Calculated properties

Q: What does r2SCAN give for LiSi11BO24 in C2?
A: The density is 2.65 g/cm3, the decomposition energy (negative if stable) is 23 meV atom⁻¹ and the energy of cohesion is 6.39 eV per atom.

Q: What does r2SCAN+rVV10 give for the (111) surface of Pd3PbH in Pm-3m?
A: The surface energy is 0.85 J/m².

Q: What does our DFT code (PBEsol) give for InP: InP with 3 P removed, in charge state +1, structure 7316fd?
A: The energy difference ΔE with respect to the starting configuration is -0.26 eV.

Q: What does r2SCAN give for PbZrO3 (lead zirconate) in Ima2, #46?
A: The net spin moment is 0.00 μ_B/atom.

Q: What does r2SCAN give for TaIrCa2O6 in R-3, #148?
A: The net spin moment is 0.00 μ_B/atom.

Q: What does r2SCAN give for Al5CuTi2 in P4/mmm, #123?
A: The enthalpy of formation is -0.44 eV per atom.

Q: What does r2SCAN give for BaLaCuO4 in P4/nmm?
A: The maximum local magnetic moment is 0.71 μ_B, the volume magnetization μ_0M is 0.00 T, the abs(P(E_F)) is 0.0 % and the energy gain of the FM state over the most stable alternative spin configuration is -45 meV per magnetic atom.

Task: estimate the DFT code (r2SCAN) result for SnS with 10% SnSe, doped with 10^18.55 cm⁻³ K, grown at 400 °C with anion share 1 and 10^−1.5 bar of hydrogen, annealed at 400 °C (remark: hydrogen from H2 or its compound with the anion, whichever gives it the lower chemical potential; in holes, at the solubility limit).
Answer: log10 doping limit (cm⁻³) 19.79

Q: What does r2SCAN give for NiNa2H6 in Fm-3m, #225?
A: The volume is 9.7 Å^3/atom.

Task: estimate the VASP (PBEsol with hybrid band edges) result for 10^19.08 cm⁻³ Na-doped SnSe from growth at 570 °C and anion share 1.
Answer: log₁₀(p/cm⁻³) 19.44, common logarithm of the compensating charge per cubic centimetre 14.88 and supersaturation (μ − μ_sat) -0.354 eV

Task: estimate the r2SCAN result for AlGaGd in P-6m2, #187.
Answer: maximum local magnetic moment 7.20 μ_B, volume magnetization μ_0M 0.00 T, abs(P(E_F)) 0.0 % and energy gain of the FM state over the most stable alternative spin configuration -13 meV per magnetic atom

Task: estimate the VASP (PBEsol) result for 10^18.55 cm⁻³ Be-doped BP from growth at 1100 °C and anion share 1.
Answer: log₁₀(p/cm⁻³) 18.33, common logarithm of the compensating charge per cubic centimetre 15.34, log10 of the solubility limit in cm⁻³ 18.76 and supersaturation (μ − μ_sat) -0.0697 eV

Q: What does r2SCAN+rVV10 give for BiZr3Th in I4/mmm, #139?
A: The net spin moment is 0.00 μ_B/atom.

Q: What does r2SCAN give for Ag4Pd9Ba4H2 in R-3m, #166?
A: The volume is 20.0 Å^3/atom.

Task: estimate the vdW-DF-cx result for RhTeBr in P-3m1, #164.
Answer: enthalpy of formation -0.41 eV per atom

Task: estimate the r2SCAN result for the NiBaAs (101) surface in Cmce, #64 (spin-unpolarized).
Answer: surface energy 0.80 J/m²

Q: What does RPBE give for the (11-21) surface of MgPtIn in P-62m (remark: on the PtIn side of (11−21), nearest to Pt)?
A: The RPBE energy barrier for dissociative chemisorption of H2(g) is 0.26 eV, the RPBE transition-state energy for H2 dissociation is 0.26 eV and the DFT-RPBE energy of side-by-side H2 dissociation products is 0.04 eV.

Q: What does HSE (33% exact exchange) defect energies in mass action give for 10^20.7 cm⁻³ Ag-doped CdTe from growth at 1000 °C and anion share 1?
A: The log₁₀(p/cm⁻³) is 19.65, the log10 of the solubility limit in cm⁻³ is 21.02 and the supersaturation (μ − μ_sat) is -0.0517 eV.

Task: estimate the Quantum ESPRESSO (B86bPBE-XDM) result for CFBr(CH3)(CN).
Answer: U_latt 48.6 kJ mol⁻¹ and molar vol. 75.5 cm³/mol

Q: What does PBE give for the Ag2BaGe2 (112) surface in I4/mmm, #139?
A: The work function φ is 3.66 eV.

Task: estimate the r2SCAN result for GaCuLa2Si in C2/m, #12.
Answer: density 6.27 g/cm3, decomposition energy (negative if stable) 40 meV atom⁻¹, energy of cohesion 4.49 eV per atom and D(E_F) 0.50 per eV per atom

Task: estimate the band alignment in G0W0 (on r2SCAN's bands) result for the SrTl2XeS2 (0001) surface in P3m1, #156.
Answer: ionisation potential of the most stable crystal face from one-shot GW 4.65 eV and G0W0 electron affinity 2.63 eV

Q: What does PBE give for the Ni3As (221) surface in Pm-3m, #221 (spin-unpolarized)?
A: The surface energy is 1.24 J/m².

Task: estimate the r2SCAN result for α-MgPd3 in I4/mmm.
Answer: enthalpy of formation -0.47 eV per atom